First-principles data

We ran HSE on Li2In2Se3Te (C2, no. 5) and found that its computed band-gap energy is 2.4 eV. We ran HSE on NaInSnF6 (P312) (+0.5% biaxial strain in the (0001) plane) and found that its computed band-gap energy is 4.4 eV.